First-principles data

According to LDA, polar o-Hf0.5Zr0.5O2 with 6.25% of the cations replaced by Sc and 1.56% of the O sites left vacant as compensation (Hf15Zr15Sc2O63 SQS (one configuration), (111) film, in-plane strain -3% biaxial, single domain, long axis labelled 1, polarization axis labelled 3 with its sense taken from the fluorite parent) (remark: not checked against measurements) has a piezoelectric tensor component e33 of -2.39 C/m2, a piezoelectric tensor component e31 of -0.24 C/m2, a piezoelectric tensor component e32 of -1.80 C/m2, a piezoelectric tensor component e15 of 0.04 C/m2 and a piezoelectric tensor component e24 of 0.87 C/m2.